Calculated properties

crystal, space group, system, theory, largest single-site spin moment (m_max) [μ_B]
V2SiO5, I41/amd, -1.5% uniaxial strain along [001], HSE06, 1.882